r2SCAN+rVV10 predicts that tetragonal ZnGa₂S₄(100) covered by cubic LuS(100) (remark: this method failed a lab check: work of separation) has an interface separation energy of 1.23 J/m^2. r2SCAN+rVV10 with HSE06 band edges predicts that body-centered cubic Li(100)/cubic RuSi(100) (remark: this method failed a lab check: a barrier's change between two metals on one substrate) has a barrier height Φ_Bn of 0.428 eV and a barrier height Φ_Bp of 0.268 eV. r2SCAN+rVV10 gives cubic RbH(100) covered by tetragonal K₂PdCl₄(001) an interface separation energy of 0.268 J/m^2, a shortest film–substrate distance of 2.58 Å and an interfacial dipole shift of -1.33 eV. HSE06 with r2SCAN's spin-orbit shift gives the 2D heterostructure MgAl₂Se₄/ZrSe₃ a computed bandgap of ZrSe₃ of 1.22 eV and a computed bandgap of MgAl₂Se₄ of 2.10 eV. r2SCAN+rVV10 predicts that fcc Cu(100) covered by hexagonal Ti₃Se₄(101̄0), coincidence cell 4 has an interface separation energy of 1.56 J/m^2, a shortest film–substrate distance of 2.43 Å and a contact potential difference (CPD) of -0.958 eV. r2SCAN+rVV10 with HSE06 band edges gives Cmce BaSiN2(010) on Fdd2 Au2O3(010) a valence band step from Au₂O₃ to BaSiN₂ of 0.757 eV and a conduction band step from Au₂O₃ to BaSiN₂ of 2.39 eV. r2SCAN+rVV10 gives monoclinic NdCuS₂(110) covered by cubic TiC(100) (remark: this method failed a lab check: work of separation) an interface separation energy of 1.00 J/m^2. r2SCAN+rVV10 predicts that R-3m Bi(01-12) on Imm2 Cu2SnTe3(010) has an interface separation energy of 0.347 J/m^2, a shortest film–substrate distance of 3.24 Å and a contact potential difference (CPD) of -0.534 eV. a dielectric-dependent hybrid + spin-orbit coupling gives the interface of BaTiO₃ with BaSnO₃ (substrate: PrScO₃(001)) a valence band step from BaSnO₃ to BaTiO₃ of 0.911 eV, a computed bandgap of BaTiO₃ of 3.13 eV and a computed bandgap of BaSnO₃ of 3.55 eV. r2SCAN+rVV10 with HSE06 band edges gives the 2D heterostructure CF/WS₂ (remark: this method failed a lab check: barrier for holes) a valence band step from CF to WS₂ of 3.12 eV. HSE06 + spin-orbit coupling predicts that the interface of In₀.₅₆₂₅Ga₀.₄₃₇₅As with In₀.₇₅Al₀.₂₅As₀.₆₈₇₅P₀.₃₁₂₅ (substrate: InP(001)) has a conduction band step from In₀.₅₆₂₅Ga₀.₄₃₇₅As to In₀.₇₅Al₀.₂₅As₀.₆₈₇₅P₀.₃₁₂₅ of 0.341 eV, a valence band step from In₀.₇₅Al₀.₂₅As₀.₆₈₇₅P₀.₃₁₂₅ to In₀.₅₆₂₅Ga₀.₄₃₇₅As of 0.228 eV, a computed bandgap of In₀.₅₆₂₅Ga₀.₄₃₇₅As of 0.601 eV and a computed bandgap of In₀.₇₅Al₀.₂₅As₀.₆₈₇₅P₀.₃₁₂₅ of 1.17 eV. r2SCAN+rVV10 with HSE06 band edges predicts that tetragonal Ca₄As₂O(001) on top of tetragonal SnO₂(100) has a valence band step from SnO₂ to Ca₄As₂O of 3.49 eV and a conduction band step from SnO₂ to Ca₄As₂O of 2.50 eV.